Calculations on the band of the Si-O stretch of O bonded to Hf and Si (the lower in wavenumber of 2 such; 3 modes per cell) at the reacting site after the step O-H* + (O)2Hf(NEtMe)2* → (O)3Hf(NEtMe)* + HNEtMe (earlier: Hf(NEtMe)4 binds at O-H and loses NEtMe as HNEtMe, then the grafted group loses NEtMe as HNEtMe to another O-H) on a-SiO2 (4.1 OH/nm²) (cell area 1.5 nm²) with PBEsol (remark: such values missed their lab check in r2SCAN+rVV10; one small patch, and a learned potential made the glass; the product may have lower forms) yield a harmonic wavenumber (intensity-weighted mean) of 932 cm-1.

Calculations on the C–O complex (C_P–O_P) in InP (charge 0, Cs symmetry, local vibrational mode: the 6th highest of 6, in a phonon gap) with r2SCAN (remark: its lab check passed, but had no case like this; the structure may be metastable in r2SCAN) yield a harmonic wavenumber of 226 cm-1 and a harmonic wavenumber (¹⁸O in place of ¹⁶O at the defect's O) of 216 cm-1.

Calculations on the band of the antisymmetric deformation of GeH3 bonded to Si (4 modes per cell) at the reacting site after the step Ge2H6(g) → GeH3* + GeH3* (at an adatom and the nearest rest atom (bare Si and bare Si)) on clean Si(111) surface in its 2×2 reconstruction with adatoms (cell area 1.5 nm²) with PBEsol (remark: the product may have lower forms) yield a harmonic wavenumber (intensity-weighted mean) of 837 cm-1.

With rev-vdW-DF2, we obtain for the band of the skeletal bend at S bonded to C and three O (mixed with the bend of OH bonded to two Hf; the higher in wavenumber of 2 such; 4 modes per cell) at the reacting site after the step OH* + MeSO3H → O3SMe* + H2O on OH-covered monoclinic HfO2(-111) (2.3 terminal OH nm⁻², 2.3 bridging OH nm⁻²) (cell area 1.3 nm²) (remark: such values missed their lab check in r2SCAN+rVV10; the product may have lower forms) a harmonic wavenumber (intensity-weighted mean) of 511 cm-1.

Calculations on the band of the C-O stretch of CO bonded to Ru (the lower in wavenumber of 2 such; one mode per cell) at the reacting site after the step Ru(chd)(CO)3 → Ru(chd)(CO)2* + CO (chd = 1,3-cyclohexadiene) on β-Si3N4(0001) surface terminated with 6.0 NH2 and 6.0 NH per nm² (cell area 1.5 nm²) with r2SCAN+rVV10 (remark: such values missed their lab check in r2SCAN+rVV10; the product may have lower forms) yield a harmonic wavenumber of 1945 cm-1 and a harmonic wavenumber with D in place of H of 1944 cm-1.

Calculations on Ca on Y's site next to N on O's site in cubic Y2O3 (space group Ia-3) (charge +3, C1 symmetry, local vibrational mode: the 2nd highest of 3, an asymmetric O-N-O stretch) with r2SCAN (remark: its lab check passed, but had no case like this) yield a harmonic wavenumber of 884 cm-1 and a harmonic wavenumber (¹⁵N in place of ¹⁴N at the defect's N) of 866 cm-1.

Calculations on the band of the La-O stretch of O bonded to Hf and two La (mixed with the Hf-Cl stretch of Cl bonded to Hf; one mode per cell) at the reacting site after the step HfCl4 → HfCl3* + Cl* on bare hexagonal La2O3(0001) (1.2 nm² cell) with PBEsol (remark: such values missed their lab check in r2SCAN+rVV10; other bonds also changed, which the equation doesn't show; the product may have lower forms; less sure, as it couples to atoms that were held) yield a harmonic wavenumber of 321 cm-1.

Calculations on the band of the bend of OH bonded to Ga and In (mixed with the antisymmetric W-F stretch of F bonded to W; the 4th highest in wavenumber of 4 such; one mode per cell) at the reacting site before the step O-H* + O-WF5* → (O)2WF4* + HF (earlier: WF6 binds at O-H and loses F as HF) on a-InGaZnO4 (6.9 OH/nm²) (cell area 1.2 nm²) with rev-vdW-DF2 (remark: such values missed their lab check in r2SCAN+rVV10; one small patch, and a learned potential made the glass) yield a harmonic wavenumber of 458 cm-1.

With RPBE, we obtain for the S–H complex (S_Ge–H_i) in Ge (at the measured lattice, charge +1, C3v symmetry, local vibrational mode: the 2nd highest of 3, a bend or wag of H across its bond to Ge, 2-fold degenerate) (remark: the cell may be too small) a harmonic wavenumber (64-site cell, one k-point) of 522 cm-1.

With r2SCAN+rVV10, we obtain for a gain peak (mostly the antisymmetric deformation of CH3 bonded to N; the highest in wavenumber of 3 such) in the infrared difference spectrum (after less before, reacting groups only, field normal to the surface, 20 cm-1 line width) of the step Hf(NMe2)4 → Hf(NMe2)3* + NMe2* on clean (0001) surface of ruthenium (cell area 1.0 nm²) (remark: such values missed their lab check in r2SCAN+rVV10; the product may have lower forms) a harmonic wavenumber of 1483 cm-1.

Calculations on the Cl–N complex (Cl_Se–N_Se) in SeZn (charge 0, Cs symmetry, local vibrational mode: the highest of 4, mainly a stretch of Zn-N) with PBEsol at r2SCAN's lattice yield a harmonic wavenumber (64-site cell, one k-point) of 578 cm-1.

Calculations on the band of the antisymmetric C-H stretch of CH3 bonded to Si (6 modes per cell) at the reacting site before the step O-SiMe3* + TiCl4 → O-TiCl3* + SiMe3Cl (earlier: SiMe3(NMe2) binds at O-H and loses NMe2 as HNMe2) on hydroxyl-terminated α-Al2O3(0001) (15.3 μ-OH/nm²) (cell area 1.4 nm²) with rev-vdW-DF2 (remark: such values missed their lab check in r2SCAN+rVV10) yield a harmonic wavenumber (intensity-weighted mean) of 2997 cm-1.

Calculations on the B–vacancy complex (B_Ga–V_Ga) in GaN (charge 0, C1 symmetry, local vibrational mode: the highest of 6) with r2SCAN (remark: the ground state's spin is unsure) yield a harmonic wavenumber of 803 cm-1, a harmonic wavenumber (¹⁰B in place of ¹¹B at the defect's B) of 824 cm-1 and a harmonic wavenumber (¹⁵N in place of ¹⁴N at an N 1.59 Å from the defect's B) of 798 cm-1.

With HSE06 at r2SCAN's lattice, we obtain for a substitutional B impurity at the Si site in sinoite (N2OSi2) (charge +1, C1 symmetry, local vibrational mode: the 3rd highest of 3, in a phonon gap) (remark: its lab check passed, but had no case like this) a harmonic wavenumber of 806 cm-1.